First-principles data

| Formula | Symmetry | System | Method | Remark | Result |
|---|---|---|---|---|---|
| SrThBr$_{6}$ | Pmma | antisite Th on the Sr sublattice ($\mathrm{Th_{Sr}}$) | r2SCAN+rVV10 with HSE06 band edges | further charges may be stable | number of singly occupied orbitals in the +2 charge state 0.00; number of singly occupied orbitals in the +1 charge state 1 |
| orthorhombic indium(III) tungstate | - | (1 0 0) face, top layer O, then O and WO | r²SCAN | - | O surface-atom displacement along the outward normal, referenced to the slab center -0.19 Å |
| Fe$_{0.75}$Al$_{0.25}$F$_{3}$ | R$\bar{3}$c | disordered solid solution | r2SCAN+U | - | heat of formation -2.94 eV/atom |
| Gd2Cu(SO4)2(TeO3)2 | P-1 | (001) surface, ending in Gd over O | r²SCAN | - | energy separation of unfilled surface states below the conduction-band bottom 0.29 eV; mean in-plane tensile surface stress 0.7 N/m |
| LaAg2 | Imma | (011) surface, ending in LaAg over Ag | r²SCAN | - | La surface-atom displacement along the outward normal, referenced to the slab center -0.17 Å; Ag surface-atom displacement along the outward normal, referenced to the slab center -0.15 Å |
| BiInTeS$_{2}$ | P2$_{1}$/m | substitutional Ni impurity at the In site ($\mathrm{Ni_{In}}$), in the growth limit that most favours this defect | r2SCAN+rVV10 with HSE06 band edges | further charges may be stable | defect formation energy E^f for a mid-gap Fermi level 0.66 eV |
| 3C-carborundum | F$\bar{4}$3m | N interstitial defect ($\mathrm{N_{i}}$), in the growth limit that most favours this defect | r2SCAN with HSE06 band edges | - | formation energy E$_{f}$ of the defect with charge +2 for a Fermi level at the top of the valence band 4.20 eV; formation energy E$_{f}$ of the defect with charge +1 for a Fermi level at the top of the valence band 4.75 eV; formation energy E$_{f}$ of the defect with charge 0 for a Fermi level at the top of the valence band 6.32 eV; formation energy E$_{f}$ of the defect with charge -1 for a Fermi level at the top of the valence band 8.37 eV |
| AuAsOS | P2$_{1}$ | O vacancy ($\mathrm{V_{O}}$), Wyckoff position 2a (0.08, -0.08, 0.47) | r2SCAN with HSE06 band edges | further charges may be stable | number of singly occupied orbitals in the +2 charge state 0.00; number of singly occupied orbitals in the +1 charge state 1; number of singly occupied orbitals in the 0 charge state 0.00 |
| SrCa$_{8}$As$_{6}$ | R$\bar{3}$ | Sr self-interstitial ($\mathrm{Sr_{i}}$) | r2SCAN+rVV10 with HSE06 band edges | further charges may be stable | (+/2+) level relative to the valence band maximum 1.81 eV; (+/2+) level's depth below the conduction band minimum 0.24 eV; (0/+) level relative to the valence band maximum 1.99 eV; donor ionization energy (0/+) 0.06 eV |
| Sr2Zr3O8 | C2/m | Pr on Sr's site, in the growth that favours it most | r2SCAN with HSE06 band edges | further charges may be stable | defect formation energy E^f for a mid-gap Fermi level -1.94 eV |
| MnAu$_{4}$ | I4/m | (1 0 1) face, top layer Au, then Au, Au and Mn and, on the other side, top layer Au, then Mn | r²SCAN | - | surface energy averaged over both terminations 1.25 J m⁻²; mean surface stress (f$_{xx}$ + f$_{yy}$)/2 (tension positive) 1.2 N/m |
| ordered Mg$_{0.5}$Zn$_{0.5}$Se | I$\bar{4}$2d | (1 0 1) face, top layer half a layer of Se, then Zn, from the bulk band edges | HSE06 | - | CBM depth below vacuum 4.28 eV |
| alpha-platinic oxide | P6$_{3}$mc | Pt vacancy ($\mathrm{V_{Pt}}$), chemical potentials set by the host's decomposition products | r2SCAN+rVV10 with HSE06 band edges | further charges may be stable | defect formation energy E^f for a mid-gap Fermi level 3.60 eV |
| Mg$_{2}$VO$_{3}$ | P$\bar{3}$m1 | (10$\bar{1}$0) face, top layer MgO, then VO, from the bulk band edges | r2SCAN+U | - | ionization energy 4.06 eV |
| SrRu$_{2}$O$_{6}$ | P6$_{3}$/mcm | (10$\bar{1}$0) face, top layer half a layer of SrO$_{2}$, then Ru, from the bulk band edges | r²SCAN | - | CBM depth below vacuum 4.91 eV |
| Cu$_{2}$HfTe$_{2}$Se | C2/m | - | r²SCAN | - | energy above the convex hull 14 meV per atom; energy of cohesion 4.21 eV/atom; D$_{calc}$ 7.42 g/cm^3; heat of formation with spin-orbit effects included -0.665 eV/atom |
| ScZr$_{5}$N$_{4}$ | C2/m | - | r²SCAN | - | calculated bandgap energy 0.00 eV |
| K$_{2}$AgSb$_{3}$O$_{9}$ | Pn$\bar{3}$ | self-trapped hole polaron | r²SCAN | - | self-trapping energy 0.88 eV; E$_{t}$ − E$_{v}$ 1.86 eV; energy cost of the lattice distortion 0.98 eV |
| InAsS$_{3}$ | Pnma | antisite S on the As sublattice ($\mathrm{S_{As}}$), in the growth limit that most favours this defect | r2SCAN+rVV10 with HSE06 band edges | - | formation energy E$_{f}$ of the defect with charge +1 for a Fermi level at the top of the valence band 0.20 eV; formation energy E$_{f}$ of the defect with charge 0 for a Fermi level at the top of the valence band 0.92 eV; formation energy E$_{f}$ of the defect with charge -1 for a Fermi level at the top of the valence band 1.73 eV |
| Ag$_{5}$(PO$_{4}$)Se | P4/nmm | (1 0 1) face, top layer 2 O, then O | r²SCAN | - | surface formation energy 0.36 J m⁻² |
| Cu2GaAl3 | P-4m2 | (100) surface, ending in CuGaAl over CuAl2 and, on the other side, ending in CuAl2 over CuGaAl | r²SCAN | - | surface energy averaged over both terminations 1.36 J m⁻²; mean surface stress (f$_{xx}$ + f$_{yy}$)/2 (tension positive) 1.3 N/m |
| LaTmO$_{3}$ | Pnma | H interstitial defect ($\mathrm{H_{i}}$), in the growth limit that most favours this defect | r2SCAN with HSE06 band edges | further charges may be stable | defect formation energy E^f for a mid-gap Fermi level 1.40 eV |
| K$_{2}$Sn(NH$_{2}$)$_{6}$ | R$\bar{3}$ | (0001) face, top layer K, then 3 H, from the bulk band edges | r²SCAN | - | CBM depth below vacuum 1.42 eV |
| Na$_{2}$PaBr$_{6}$ | P4$_{2}$/mnm | neutral Na vacancy ($\mathrm{V_{Na}}$), Na-rich limit | r2SCAN+rVV10 | - | formation energy before relaxation 2.74 eV; change in total magnetic moment -1 μ_B |